r2SCAN predicts that Ti$_2$WP$_2$ (titanium tungsten phosphide) (P4/mbm) has a states at the Fermi level of 0.50 per eV per atom.